Simulation summary

In experiments on GdAlO3 (Pnma), the ordered moment is 6.1 μB (for Gd, below 0.83 of the Néel temperature, neutron diffraction). gadolinium aluminate (R3̄c, rhombohedral) was studied in DFT-PBEsol, where its largest spin moment on one atom equals 6.787 μB. gadolinium pyrosilicate (C2/m, monoclinic) (pressurized to 5 GPa) was studied in DFT-HSE06, where its largest spin moment on one atom equals 6.924 μB. PtPO2F6 (Cmmm) was studied in HSE06+D3(BJ), where its largest spin moment on one atom equals 0.455 μB. Within DFT (LDA), MgVO₃ (Cmcm, orthorhombic) (+1.6% equibiaxial strain in (100)) is found to have a largest spin moment on one atom of 1.111 μB. MnCoF₆ (R3̄, rhombohedral) was studied in DFT-HSE06 (remark: not the ground state), where its largest spin moment on one atom equals 2.728 μB. Within TASK, copper(III) fluoride (C2/m, monoclinic) is found to have a largest spin moment on one atom of 1.122 μB. Within DFT-HSE06, CoPt₃O₆ (Cmmm, orthorhombic) (pressurized to 4 GPa) (remark: not the ground state) is found to have a largest spin moment on one atom of 2.736 μB. Within vdW-DF2, Mg₂Sc₂MoWO₈ (C2/m, monoclinic) (uniaxial [010] strain of +0.75%) (remark: not the ground state; doubtful: the run may have ended in a false, metastable or unconverged electronic or spin state) is found to have a largest spin moment on one atom of 0.000 μB.